{"compound": "SrLa2S2F4", "space_group": "I4/mmm, no. 139", "method": "r²SCAN+rVV10", "hole mass (harmonic mean over directions) [m_e]": 0.655}
{"compound": "CsCaAt3", "space_group": "P63/mmc, no. 194", "method": "DFT (PBEsol)", "hole mass (harmonic mean over directions) [m_e]": 0.757, "elastic constant C11 [GPa]": 22.24, "elastic constant C12 [GPa]": 8.13, "elastic constant C13 [GPa]": 4.27, "elastic constant C33 [GPa]": 20.31}
{"compound": "GeHfO3", "space_group": "P21/m", "method": "DFT (r2SCAN)", "remark": "doubtful", "hole mass (harmonic mean over directions) [m_e]": 1.589}
{"compound": "TlFeB2O6", "space_group": "R-3, no. 148", "method": "DFT (PBEsol)", "remark": "not the ground state", "hole mass (harmonic mean over directions) [m_e]": 1.924, "shear modulus (Hill average) [GPa]": 62.95, "Young's modulus (Hill average) [GPa]": 166.3, "elastic constant C11 [GPa]": 300.3, "elastic constant C12 [GPa]": 136.8, "elastic constant C13 [GPa]": 105.5}